compound, symmetry, case, method, remark, substitution energy [eV]
MgScAlO4, R3m, "Ge substituting for Al, under +0.5% of biaxial strain in the (0001) plane (on the ordered crystal's own axes), 1 in 4", PBE, -, 5.40
Hf3ZrO8, Pmm2, "Y substituting for Hf (site 1 of 2), 1 in 6", LDA, doubtful, 2.63
HgZn2Sn3P6, P-4m2, "Ga substituting for Sn (site 2 of 2), 1 in 6", SevenNet-0+D3(BJ) (machine-learned potential), -, -0.07
ordered Ge0.75Si0.25O2, "C2/m, No. 12", "gallium replacing silicon (Ga(Si)), 1 of 4 replaced", PBE, doubtful: it includes the strain energy of another functional's geometry, 3.87
ordered In0.5Ga0.5As0.75Sb0.25, "Pm, No. 6", "zinc replacing indium (Zn(In)) (next to 3 As and 1 Sb), 1 of 8 replaced", PBE+D4, doubtful, 0.12
CuSnO2, "P4mm, No. 99", "gold replacing copper (Au(Cu)), 1 of 8 replaced", PBE+D3(BJ), -, 1.39
half-Heusler GdPtBi, -, "tin replacing bismuth (Sn(Bi)), 1 of 8 replaced", PET-OMat-S (machine-learned potential), -, -0.19
KNa2AsO4, I-42m, "Si substituting for As, 1 in 4", PBEsol, -, -1.80
ordered Hf0.2Ti0.8N, "R-3m, No. 166", "carbon replacing nitrogen (C(N)) (site 2 of 3), 1 of 20 replaced", SevenNet-l3i5 (machine-learned potential), -, 1.45
pyrargyrite (Ag3SbS3), -, "arsenic replacing antimony (As(Sb)), 1 of 6 replaced", LDA, doubtful: it includes the strain energy of another functional's geometry, 0.14
TiTaC2, "R-3m, No. 166", "phosphorus replacing carbon (P(C)), 1 of 14 replaced", PBE, -, 1.45
TaWS4, P-6m2, "As substituting for S (next to 3 Ta), 1 in 16", PBEsol, doubtful: it includes the strain energy of another functional's geometry, 2.43
HfZr2CN2, "P3m1, No. 156", "oxygen replacing nitrogen (O(N)) (next to 3 Hf and 3 Zr), 1 of 8 replaced", r²SCAN, -, -1.48
lautite (CuAsS), Pnma, "Te substituting for S, 1 in 8", r2SCAN+SOC, doubtful: it includes the strain energy of another functional's geometry, 0.82
Mo4S3Se4Te, Pm, "P substituting for Se (site 4 of 4), 1 in 8", r2SCAN+D3(BJ), -, 1.30
Hf3C2N, "C2/m, No. 12", "niobium replacing hafnium (Nb(Hf)) (site 1 of 2), 1 of 15 replaced", PET-OMat-S (machine-learned potential), -, 1.26
HfZrTi2O8, Pmm2, "In substituting for Ti (site 1 of 2), 1 in 4", r²SCAN, doubtful: it includes the strain energy of another functional's geometry, 6.88
β-GaS, P63/mmc, "Ge substituting for Ga, under -2.25% of biaxial strain in the (0001) plane, 1 in 16", LDA, doubtful: it includes the strain energy of another functional's geometry, 1.78
CuAlSi2N4, "I-4, No. 82", "zinc replacing aluminum (Zn(Al)), 1 of 4 replaced", MACE-MPA-0 (machine-learned potential), -, 2.03
CaMnAsBi, "I-4m2, No. 119", "nickel replacing manganese (Ni(Mn)), (001) biaxial strain ε∥ = +3% (ordered-cell indexing), 1 of 10 sublattice sites", r2SCAN+rVV10, -, 1.06
PbCdSeTe, R3m, "As substituting for Se, 1 in 7", PBEsol, -, 1.22
La2O3, "C2/m, No. 12", "chlorine replacing oxygen (Cl(O)) (4-fold site), doped at 1 in 24, biaxially strained by -2.4% in the (10-10) plane", LDA, doubtful, 4.55
W6Re, "P-1, No. 2", "molybdenum replacing rhenium (Mo(Re)), 1 of 4 replaced", r²SCAN, doubtful: it includes the strain energy of another functional's geometry, -0.25
TiTaAl6, "Cmmm, No. 65", "tin replacing aluminum (Sn(Al)) (site 3 of 3), 1 of 24 replaced", r²SCAN, -, 1.12